Simulation summary

Within harmonic transition-state theory on rev-vdW-DF2, the reaction CH3CH2OH* → CH2CH2OH* + H* on Mo(110) precovered with 2.3 (Cp) per nm² (1.75 nm² cell) (remark: this method missed its lab check on clean surfaces' barriers; any barrier to entering the layer is left out) is found to have a log10 of the reaction probability per collision from the gas (300 °C, if the layer doesn't block it) of -4.0. A surface Ti atom (bonded to 8 Si, and to Cl of the adsorbate; 0.1 Å above the adsorbate-free surface's top heavy atom; one of 2 alike) beside intact adsorbed MoOCl4 on bare C54-phase TiSi2(001) (coverage 0.64 per nm²) was studied in r2SCAN ΔSCF on r2SCAN+rVV10 geometries (remark: its lab check passed, but had no case like this; the thin slab distorts; the surface is metastable, as it has a lower form; partly dissociated, with a bond stretched by over 18%; at best metastable, as a reacted form is lower), where its initial-state part of the Ti 2p3/2 shift (relative to the substrate's own line) equals 1.06 eV. the reaction C6H6* → cyclo[CCHCHCHCHCH]* + H* on Si-terminated Mo3Si(110) precovered with 17.7 Si per nm² (1.35 nm² cell) was studied in harmonic transition-state theory on rev-vdW-DF2 (remark: this method missed its lab check on clean surfaces' barriers; the surface itself rearranges; the layer rearranges into a lower form than its reference; the search may have missed a lower arrangement of the layer), where its log10 of the backward rate constant in s⁻¹ (300 °C, per site at unit coverages) equals 2.9. The reaction Al(CH3)2* → AlCH3* + CH3* (decomposition of an adsorbed fragment; the group's CH3 moves to a surface Al atom that is bonded to its site, and its Al atom bonds to a surface As atom that is two bonds from its site) at two bonded surface atoms (Al-CH3 and As-Al(CH3)2) on otherwise clean AlAs(110) (1.36 nm² cell) was studied in HSE06-D3(BJ)//r2SCAN+rVV10 (remark: not checked against measurements; the surface rearranged as it relaxed), where its reaction energy equals -0.02 eV and its reaction energy (to the product, at the best site found) equals -0.17 eV. Within ωB97M-V//ωB97X-D3(BJ), the prereaction complex for gas-phase formation of Ta(CH3O)3(OH)2 and CH3OH from Ta(CH3O)4(OH) and H2O by protonolysis (singlet) (remark: not checked against measurements) is found to have an enthalpy at 298 K relative to the separated reactants of -45.0 kJ/mol. Within r2SCAN (VASP), S on Al's site at the coherent twin boundary on (111) in Al (Fm-3m) (relative to its site in the bulk) (remark: not checked against measurements; a lower structure may be missing) is found to have a site energy (0.0 Å from the fault's middle, in hexagonal stacking) of -0.236 eV, a site energy (2.3 Å from the fault's middle, in cubic stacking) of -0.064 eV, a site energy (4.6 Å from the fault's middle, in cubic stacking) of -0.039 eV and a site energy (6.9 Å from the fault's middle, in cubic stacking) of -0.019 eV. Within r2SCAN on r2SCAN+rVV10 geometries, reacted SiF4 (split into F3Si (on Ga and O) and F (on Ga)) on β-Ga2O3 (010) surface without adsorbates (coverage 0.73 per nm²) (remark: the surface is metastable, as it has a lower form; other products may be lower) is found to have a shift of the vacuum level by the adsorbate (relative to the adsorbate-free surface) of 0.08 eV. A Si atom (in SiH2; bonded to 2 H, and to 2 O of the surface) of reacted SiH2 (turned into H3OSi (with OH from the slab, on O)) on amorphous HfO2 with 6.7 OH per nm² (coverage 0.84 per nm²) was studied in r2SCAN ΔSCF on r2SCAN+rVV10 geometries (remark: not checked against measurements; one small patch, and a learned potential made the glass; other products may be lower), where its initial-state part of the Si 2p3/2 shift (relative to Si bonded to 2 H in gaseous SiH2) equals -0.43 eV. Within transition-state theory with Eckart tunneling on PW6B95-D3(BJ)//ωB97X-D3(BJ), In(CH3)3 + HN(CH3)2 → In(N(CH3)2)(CH3)2 + CH4 (protonolysis, gas phase) (remark: the same calculation in ωB97M-V missed its lab check on rates) is found to have a log10 of the rate constant in cm³ molecule⁻¹ s⁻¹ (100 °C, high-pressure limit) of -23.7, a log10 of the rate constant in cm³ molecule⁻¹ s⁻¹ (200 °C, high-pressure limit) of -22.0, a log10 of the rate constant in cm³ molecule⁻¹ s⁻¹ (300 °C, high-pressure limit) of -20.8 and a log10 of the rate constant in cm³ molecule⁻¹ s⁻¹ (400 °C, high-pressure limit) of -19.9. a Cu monomer on a pseudomorphic Pd monolayer supported on Cu(100) was studied in r2SCAN+rVV10 (remark: the adatom is partly embedded, or the surface buckles under it; probably depends on the cell's size; the added element's arrangement is assumed), where its energy change on exchange with a surface atom equals 0.410 eV. Within RPBE//rev-vdW-DF2, cleavage of hydrogen from surface-bound CH2C(CH2)NH2, with CH2C(CH2)NH and H both staying adsorbed, on NiAl(100) terminated by aluminum (remark: not checked against measurements) is found to have a reaction energy (each species adsorbed separately) of -0.80 eV. A defect pair of Mg replacing Si and P replacing Si in β-Si3N4 (charge +1, spin 1, about C1 symmetry, nucleus: N with 2 Si at 1.72 to 1.74 Å and 1 Mg at 1.98 Å, 3.17 Å from the atom with the most spin) was studied in HSE, where its principal ¹⁴N hyperfine value (smallest in size) equals -6.38 MHz, its principal ¹⁴N hyperfine value (middle in size) equals -6.78 MHz, its principal ¹⁴N hyperfine value (largest in size) equals 43.7 MHz and its core-polarization part of the isotropic ¹⁴N hyperfine coupling equals -16.6 MHz. Be on Al's site in InAl7N8 (Cm) (an ordered alloy, on the 4b site with 4 N neighbours at a mean 1.89 Å) was studied in DD-RSH-CAM, where its displacement of the Be atom from the lattice site (charge +1) equals 0.49 Å. K in an interstitial position in bixbyite Sc2O3 was studied in HSE (remark: the carriers may be the host's own; a lower state may be missing; the host's gap may be too narrow; this method missed its lab check), where its transition level above valence band (+1/0) equals 4.90 eV and its transition level below conduction band (+1/0) equals 0.81 eV. Interstitial Au in 4H-SiC (P63mc) (4H polytype, charge +2, spin 1/2, about Cs symmetry, nucleus: Si with 4 C at 1.84 to 1.89 Å, 1.84 Å from the atom with the most spin, mean of 2 alike) was studied in r2SCAN on HSE06 geometries, where its net spin on the atom (in its Voronoi cell) equals 0.005 electrons. Within r²SCAN, ZnO:V (P63mc, [V] = 1.2×10²¹ cm⁻³, 2.78% of Zn sites) (periodic array of neutral dopants, at the undoped r2SCAN lattice, no spin-orbit coupling) (remark: the same calculation in HSE06 missed its lab check) is found to have a calculated change in the band gap (undoped host with as many electrons in jellium) of -0.025 eV, a rise of the absorption edge (undoped host with as many electrons in jellium) of 1.335 eV, an optical effective mass (undoped host with as many electrons in jellium) of 0.469 m_e and a unscreened plasma energy (undoped host with as many electrons in jellium) of 1.86 eV.